Computed values

## O vacancy with added H near the amorphous Al2O3/amorphous InGaZnO4 interface, a-InGaZnO4 side of interface 2, d = 1.6 Å
HISS results
remark: one site in one model; includes a wider rearrangement of the stack; a lower structure may be missing; the passivant doesn't stay bonded at the defect; an unsure charge correction; its depth differs with its charge; not checked against measurements
binding energy of H relative to a free H atom (positive if bound), Fermi level at the VBM of amorphous InGaZnO4: 5.81 eV
Eb(H) at EF = midgap of a-InGaZnO4 (vs. free H atom, Eb > 0 means bound): 4.04 eV

## defect complex of Sn_Ga and H near the interface of amorphous Al2O3 on amorphous InGa3Zn2O8, a-InGa3Zn2O8 side of interface 1, d = 2.2 Å
HSE06 hybrid DFT results
remark: one site in one model; not checked against measurements
binding energy of H relative to a free H atom (positive if bound), Fermi level at the VBM of amorphous InGa3Zn2O8: 5.34 eV
Eb(H) at EF = midgap of a-InGa3Zn2O8 (vs. free H atom, Eb > 0 means bound): 3.91 eV
dissociation energy for release of a free H atom, EF = E_CBM of a-InGa3Zn2O8: 2.48 eV

## defect complex of Al_In and H near the interface of amorphous HfO2 on amorphous In2O3, a-In2O3 side of interface 1, d = 3.0 Å
r2SCAN meta-GGA results
remark: one site in one model; not checked against measurements
binding energy of H relative to a free H atom (positive if bound), charge state +2 before and after binding: 3.85 eV
binding energy of H relative to a free H atom (positive if bound), charge state +1 before and after binding: 4.84 eV
binding energy of H relative to a free H atom (positive if bound), Fermi level at the VBM of amorphous In2O3: 4.91 eV
Eb(H) at EF = midgap of a-In2O3 (vs. free H atom, Eb > 0 means bound): 4.35 eV
dissociation energy for release of a free H atom, EF = E_CBM of a-In2O3: 4.05 eV

## N_Si + H near the SiO2/Si(001) interface, depth in Si = 2.8 Å, relative to interface 1
HISS results
remark: one site in one model; includes a wider rearrangement of the stack; not checked against measurements
binding energy of H relative to a free H atom (positive if bound), charge state 0 before and after binding: 3.30 eV
dissociation energy to release a free H atom with the Fermi level at the VBM of Si (positive if bound): 3.12 eV
BE relative to gas-phase atomic H (EF = (EC + EV)/2 of Si, positive = favorable binding): 3.30 eV
binding energy Eb with respect to a free H atom (EF at the Si CBM, Eb > 0 if bound): 2.78 eV

## N on C's site with added H near the interface of SiO2 on 4H-SiC(11-20), 2.4 Å into the 4H-SiC from interface 1
HSE06 hybrid DFT results
remark: one site in one model; the passivant doesn't stay bonded at the defect; its depth differs with its charge; not checked against measurements
hydrogen binding energy referenced to the isolated atom (εF = E_VBM of 4H-SiC, positive if favorable): 2.25 eV

## In vacancy with added H near the amorphous Al2O3/amorphous In3GaZn2O8 interface, a-In3GaZn2O8 side of interface 1, d = 2.3 Å
HISS results
remark: one site in one model; includes a wider rearrangement of the stack; the defect moves or rebonds away from this site; not checked against measurements
binding energy of H relative to a free H atom (positive if bound), charge state +2 before and after binding: 4.80 eV
binding energy of H relative to a free H atom (positive if bound), charge state -2 before and after binding: 5.27 eV
dissociation energy for release of a free H atom, EF = E_CBM of a-In3GaZn2O8: 4.59 eV

## P on Si's site with added H near the interface of HfO2/SiO2 on Si0.75Ge0.25(001) strained to Si, distance into Si0.75Ge0.25 from interface 1: 3.1 Å (upper (001) face of Si0.75Ge0.25, SiO2 overlayer)
HISS results
remark: one site in one model; its depth differs with its charge; not checked against measurements
binding energy of H relative to a free H atom (positive if bound), charge state +1 before and after binding: 0.69 eV

## O vacancy with added H near the amorphous HfO2/amorphous InGaZnO4 interface, a-HfO2 side of interface 1, d = 1.1 Å
r2SCAN meta-GGA results
remark: one site in one model; a nearby site is lower; a lower state of another sort isn't counted; a lower structure may be missing; the passivant doesn't stay bonded at the defect; includes a wider rearrangement of the stack; not checked against measurements
binding energy of H relative to a free H atom (positive if bound), Fermi level at the VBM of amorphous InGaZnO4: 6.76 eV
Eb(H) at EF = midgap of a-InGaZnO4 (vs. free H atom, Eb > 0 means bound): 6.01 eV
dissociation energy for release of a free H atom, EF = E_CBM of a-InGaZnO4: 5.25 eV

## an O dangling bond (backed by two Hf) with added H near the interface of amorphous HfO2 on monolayer WSe2, 1.6 Å into the amorphous HfO2 from interface 1
HSE06+D3(BJ) results
remark: one site in one model; a lower structure may be missing; not checked against measurements
binding energy of H relative to a free H atom (positive if bound), charge state 0 before and after binding: 5.15 eV
binding energy (positive if bound) relative to a free H atom (Fermi level at the VBM of monolayer WSe2): 4.26 eV
binding energy (positive if bound) relative to a free H atom (Fermi level at mid-gap of monolayer WSe2): 3.39 eV
binding energy (positive if bound) relative to a free H atom (Fermi level at the CBM of monolayer WSe2): 2.52 eV

## Si dangling bond (backed by two Si and one O) with added H near the interface of HfO2/SiO2 on Si(001) (model 2), distance from interface 4 0.6 Å, within Si, underside (001) face adjoining SiO2
HSE06 hybrid DFT results
remark: one site in one model; a lower structure may be missing; this method missed its lab check
binding energy of H relative to a free H atom (positive if bound), charge state 0 before and after binding: 3.64 eV
dissociation energy to release a free H atom with the Fermi level at the VBM of Si (positive if bound): 3.45 eV
BE relative to gas-phase atomic H (EF = (EC + EV)/2 of Si, positive = favorable binding): 3.64 eV
binding energy Eb with respect to a free H atom (EF at the Si CBM, Eb > 0 if bound): 3.64 eV

## O vacancy with added H near the interface of SiO2 on the polar faces of GaN, interface 1, GaN (0001) (Ga face)/amorphous SiO2, d = 0.7 Å into the SiO2
HISS results
remark: one site in one model; includes a wider rearrangement of the stack; not checked against measurements
binding energy of H relative to a free H atom (positive if bound), charge state -1 before and after binding: 3.46 eV
BE w.r.t. free H atom (positive = bound, EF at GaN CB edge): 3.46 eV

## an N dangling bond (backed by two Si) with added H near the interface of Si2N2O on Si(001), 3.2 Å into the amorphous Si2N2O from interface 2
HISS results
remark: one site in one model; a lower structure may be missing; not checked against measurements
binding energy of H relative to a free H atom (positive if bound), charge state 0 before and after binding: 5.22 eV
dissociation energy to release a free H atom with the Fermi level at the VBM of Si (positive if bound): 5.22 eV
BE relative to gas-phase atomic H (EF = (EC + EV)/2 of Si, positive = favorable binding): 4.67 eV
binding energy Eb with respect to a free H atom (EF at the Si CBM, Eb > 0 if bound): 3.97 eV

## near-interfacial O-DB (backed by 2 Al, H added) in the amorphous Al2O3/1L-MoS2 stack, a-Al2O3 side of interface 1, d = 1.8 Å
HISS results
remark: one site in one model; a lower structure may be missing; not checked against measurements
binding energy of H relative to a free H atom (positive if bound), charge state 0 before and after binding: 5.49 eV
binding energy (positive if bound) relative to a free H atom (Fermi level at the VBM of monolayer MoS2): 5.49 eV
binding energy (positive if bound) relative to a free H atom (Fermi level at mid-gap of monolayer MoS2): 4.50 eV
binding energy (positive if bound) relative to a free H atom (Fermi level at the CBM of monolayer MoS2): 3.43 eV

## N dangling bond (backed by three Ga) with added H near the interface of Al2SiO5 on GaN(0001), at a depth of 1.2 Å in GaN, measured from interface 2 between its N face (000-1) and Al2SiO5
r2SCAN meta-GGA results
remark: one site in one model; a lower structure may be missing; not checked against measurements
binding energy of H relative to a free H atom (positive if bound), charge state 0 before and after binding: 4.80 eV
binding energy relative to an isolated H atom (positive if bound) with the Fermi level at the valence band maximum of GaN: 4.80 eV
H binding energy relative to the gas-phase atom (positive when bound, EF midway between the VBM and CBM of GaN): 4.46 eV
BE w.r.t. free H atom (positive = bound, EF at GaN CB edge): 3.28 eV

## Ge dangling bond (backed by three O) with added H near the interface of nitrided GeO2 on Ge(001), a-GeO2 side of interface 1, d = 5.1 Å
HSE06 hybrid DFT results
remark: one site in one model; a lower structure may be missing; not checked against measurements
binding energy of H relative to a free H atom (positive if bound), charge state 0 before and after binding: 3.58 eV
binding energy Eb with respect to a free H atom (EF at the Ge CBM, Eb > 0 if bound): 3.34 eV

## missing O atom with H added, near the boundary of amorphous SiO2 on amorphous InGaZnO4 (model 2), a-SiO2 side of interface 1, d = 1.7 Å
HSE06 hybrid DFT results
remark: one site in one model; includes a wider rearrangement of the stack; the passivant doesn't stay bonded at the defect; not checked against measurements
binding energy of H relative to a free H atom (positive if bound), charge state +2 before and after binding: 3.15 eV

## Ga dangling bond (backed by three As) with added H near the interface of Al2O3 on In0.5Ga0.5As(110), depth 0.8 Å in In0.5Ga0.5As, interface 2 = lower (110) In0.5Ga0.5As face meeting Al2O3
HISS results
remark: one site in one model; a lower structure may be missing; not checked against measurements
binding energy of H relative to a free H atom (positive if bound), charge state 0 before and after binding: 3.13 eV
binding energy relative to an isolated H atom (positive if bound) with the Fermi level at the valence band maximum of In0.5Ga0.5As: 1.69 eV
H binding energy relative to the gas-phase atom (positive when bound, EF midway between the VBM and CBM of In0.5Ga0.5As): 2.11 eV
BE w.r.t. free H atom (positive = bound, EF at In0.5Ga0.5As CB edge): 2.53 eV

## O vacancy with added H near the amorphous HfO2/amorphous InGa3Zn2O8 interface, a-HfO2 side of interface 1, d = 2.0 Å
r2SCAN meta-GGA results
remark: one site in one model; includes a wider rearrangement of the stack; a lower structure may be missing; the passivant doesn't stay bonded at the defect; not checked against measurements
binding energy of H relative to a free H atom (positive if bound), Fermi level at the VBM of amorphous InGa3Zn2O8: 5.50 eV
Eb(H) at EF = midgap of a-InGa3Zn2O8 (vs. free H atom, Eb > 0 means bound): 4.64 eV
dissociation energy for release of a free H atom, EF = E_CBM of a-InGa3Zn2O8: 3.79 eV

## N on O's site with added H near the interface of amorphous HfO2 on amorphous InGaZn4O7, 6.7 Å into the amorphous InGaZn4O7 from interface 1
HSE06 hybrid DFT results
remark: one site in one model; not checked against measurements
binding energy of H relative to a free H atom (positive if bound), charge state 0 before and after binding: 4.39 eV
dissociation energy for release of a free H atom, EF = E_CBM of a-InGaZn4O7: 3.47 eV

## near-interfacial V_O (H added) in Si4O5N2/Si(001), a-Si4O5N2 side of interface 1, d = 0.3 Å
HISS results
remark: one site in one model; not checked against measurements
binding energy of H relative to a free H atom (positive if bound), charge state 0 before and after binding: 1.95 eV
dissociation energy to release a free H atom with the Fermi level at the VBM of Si (positive if bound): 2.81 eV
BE relative to gas-phase atomic H (EF = (EC + EV)/2 of Si, positive = favorable binding): 2.11 eV

## an O vacancy with added H near the interface of amorphous HfO2 on amorphous In3GaZn2O8, 1.2 Å into the amorphous In3GaZn2O8 from interface 1
r2SCAN meta-GGA results
remark: one site in one model; the defect moves or rebonds away from this site; a lower structure may be missing; the passivant doesn't stay bonded at the defect; a nearby site is lower; a lower state of another sort isn't counted; includes a wider rearrangement of the stack; its depth differs with its charge; not checked against measurements
binding energy of H relative to a free H atom (positive if bound), Fermi level at the VBM of amorphous In3GaZn2O8: 2.40 eV

## O dangling bond (backed by one Si) with added H near the interface of SiO2 on Si0.75Ge0.25(001) strained to Si, a-SiO2 side of interface 1, d = 5.4 Å
HSE06 hybrid DFT results
remark: one site in one model; a lower structure may be missing; this method missed its lab check
binding energy relative to an isolated H atom (positive if bound) with the Fermi level at the valence band maximum of Si0.75Ge0.25: 5.02 eV
H binding energy relative to the gas-phase atom (positive when bound, EF midway between the VBM and CBM of Si0.75Ge0.25): 4.57 eV
BE w.r.t. free H atom (positive = bound, EF at Si0.75Ge0.25 CB edge): 4.11 eV

## triply Si-backbonded Si dangling-bond defect with additional H close to where HfO2 meets the (001) face of silicon, distance from interface 2 0.7 Å, within Si, underside (001) face adjoining HfO2
r2SCAN meta-GGA results
remark: one site in one model; a lower structure may be missing; the same calculation in HSE06 missed its lab check
binding energy of H relative to a free H atom (positive if bound), charge state 0 before and after binding: 3.44 eV
dissociation energy to release a free H atom with the Fermi level at the VBM of Si (positive if bound): 3.29 eV
BE relative to gas-phase atomic H (EF = (EC + EV)/2 of Si, positive = favorable binding): 2.91 eV
binding energy Eb with respect to a free H atom (EF at the Si CBM, Eb > 0 if bound): 2.53 eV

## Cl on S's site with added H near the interface of amorphous HfO2 on monolayer MoS2, z = 1.3 Å into the MoS2 monolayer, with z = 0 at interface 1
r2SCAN+rVV10 results
remark: one site in one model; includes a wider rearrangement of the stack; not checked against measurements
binding energy of H relative to a free H atom (positive if bound), charge state 0 before and after binding: 2.77 eV
binding energy of H relative to a free H atom (positive if bound), charge state -1 before and after binding: 2.38 eV

## vacant O site with hydrogen introduced, located close to where amorphous Al2O3 meets the (001) face of bixbyite In2O3, 7.3 Å past interface 1 into the bixbyite In2O3
HISS results
remark: one site in one model; the passivant doesn't stay bonded at the defect; its depth differs with its charge; not checked against measurements
Eb(H) (isolated-atom reference, EF = EV of bixbyite In2O3, positive if bound): 5.63 eV
binding energy with respect to free atomic hydrogen for a mid-gap Fermi level in bixbyite-type In2O3 (positive means favourable): 3.86 eV

## triply Ge-backbonded Ge dangling-bond defect with additional H close to where Al2O3 meets the (001) face of germanium, distance from interface 2 0.5 Å, within Ge, underside (001) face adjoining Al2O3
r2SCAN meta-GGA results
remark: one site in one model; a lower structure may be missing; not checked against measurements
binding energy of H relative to a free H atom (positive if bound), charge state 0 before and after binding: 3.00 eV
dissociation energy to release a free H atom with the Fermi level at the VBM of Ge (positive if bound): 2.88 eV
BE relative to gas-phase atomic H (EF = (EC + EV)/2 of Ge, positive = favorable binding): 2.75 eV
binding energy Eb with respect to a free H atom (EF at the Ge CBM, Eb > 0 if bound): 2.62 eV

## Ge dangling bond (backed by two Si and one Ge) with added H near the interface of SiO2 on relaxed Si0.25Ge0.75(001), 1.4 angstroms inside the Si0.25Ge0.75 from interface 1
HISS results
remark: one site in one model; a lower structure may be missing; the same calculation in HSE06 missed its lab check
binding energy of H relative to a free H atom (positive if bound), charge state 0 before and after binding: 3.16 eV
binding energy relative to an isolated H atom (positive if bound) with the Fermi level at the valence band maximum of Si0.25Ge0.75: 3.10 eV
H binding energy relative to the gas-phase atom (positive when bound, EF midway between the VBM and CBM of Si0.25Ge0.75): 3.16 eV
BE w.r.t. free H atom (positive = bound, EF at Si0.25Ge0.75 CB edge): 2.82 eV

## Ga dangling bond (backed by three N) with added H near the interface of Al2O3 on Al0.25Ga0.75N(0001), at a depth of 0.8 Å in Al0.25Ga0.75N, measured from interface 1 between its Ga face (0001) and Al2O3
HSE06 hybrid DFT results
remark: one site in one model; a lower structure may be missing; not checked against measurements
binding energy of H relative to a free H atom (positive if bound), charge state 0 before and after binding: 3.23 eV
H binding energy relative to the gas-phase atom (positive when bound, EF midway between the VBM and CBM of Al0.25Ga0.75N): 2.09 eV
BE w.r.t. free H atom (positive = bound, EF at Al0.25Ga0.75N CB edge): 2.93 eV

## an O vacancy with added H near the interface of amorphous Al2O3 on amorphous InGaZn4O7, 0.1 Å into the amorphous Al2O3 from interface 1
r2SCAN meta-GGA results
remark: one site in one model; a nearby site is lower; a lower state of another sort isn't counted; a lower structure may be missing; not checked against measurements
dissociation energy for release of a free H atom, EF = E_CBM of a-InGaZn4O7: 2.58 eV

## Ga dangling bond (backed by three As) with added H near the interface of HfO2 on GaAs(110), depth 0.9 Å in GaAs, interface 2 = lower (110) GaAs face meeting HfO2
r2SCAN meta-GGA results
remark: one site in one model; a lower structure may be missing; not checked against measurements
binding energy of H relative to a free H atom (positive if bound), charge state 0 before and after binding: 3.10 eV
binding energy relative to an isolated H atom (positive if bound) with the Fermi level at the valence band maximum of GaAs: 2.29 eV
H binding energy relative to the gas-phase atom (positive when bound, EF midway between the VBM and CBM of GaAs): 2.71 eV
BE w.r.t. free H atom (positive = bound, EF at GaAs CB edge): 3.10 eV

## a Si dangling bond (backed by two Si and one Ge) with added H near the interface of HfO2/SiO2 on Si0.5Ge0.5(001) strained to Si, 0.6 Å into the Si0.5Ge0.5 from interface 4, the lower (001) face of Si0.5Ge0.5 against SiO2
r2SCAN meta-GGA results
remark: one site in one model; a lower structure may be missing; the same calculation in HSE06 missed its lab check
binding energy of H relative to a free H atom (positive if bound), charge state 0 before and after binding: 3.32 eV
binding energy relative to an isolated H atom (positive if bound) with the Fermi level at the valence band maximum of Si0.5Ge0.5: 3.32 eV
H binding energy relative to the gas-phase atom (positive when bound, EF midway between the VBM and CBM of Si0.5Ge0.5): 3.20 eV
BE w.r.t. free H atom (positive = bound, EF at Si0.5Ge0.5 CB edge): 2.99 eV